Calculated properties

compound; space group; system; theory; remark; work function [eV]
CoAuSn4; -; (10-10) film, about 8 Å thick ({211} on the underlying cubic axes), with Sb for the outermost Sn; HSE06; doubtful: a label or description may not fit the structure that was computed; 4.5
V5S4 (101); I4/m, tetragonal; film thickness 5.9 Å; PBEsol; -; 3.8
PrCo2Si2; I4/mmm; (100) surface, 3.9 Å film; PBEsol; -; 4.0
Fe2PtNi; I4/mmm; (100) surface, 5.5 Å film; PBEsol; -; 4.9
Mg4Ag5Zn; -; (110) slab, t ≈ 9 Å, outermost Mg atoms replaced with Al; optB88-vdW; -; 4.5
FeAuSb4 (010); P21/c, monoclinic; film thickness 6.4 Å; PBEsol; -; 4.6
Mg4PdAl (100); I422, tetragonal; film thickness 13.4 Å; PBEsol; -; 3.5
RuPt (110); P4/mmm, tetragonal; film thickness 5.7 Å; PBEsol; -; 5.2
Fe7Co (100); I4/mmm, tetragonal; film thickness 9.9 Å; MS0; -; 4.6
Ni8Sb; I4/mmm; (101) surface, 12.9 Å film; HSE06; doubtful; 4.2
MgYAl (10-10); P63/mmc, hexagonal; film thickness 17.4 Å; r2SCAN; -; 3.6
Au5Cu; -; (100) film, about 10 Å thick; r2SCAN; -; 4.9
MgZrRh (100); Pnma, orthorhombic; film thickness 11.1 Å; LDA; -; 3.6
Hf2Zr3Rh3 (100); Immm, orthorhombic; film thickness 6.8 Å; HSEsol; -; 3.7
VPtSe3Te; -; point defect I_Se (site 3 of 3) in a sheet, 8.33% I doping; PBEsol; doubtful; 4.7
NaO3; Imm2; (110) surface, 13.4 Å film; PBEsol; -; 4.4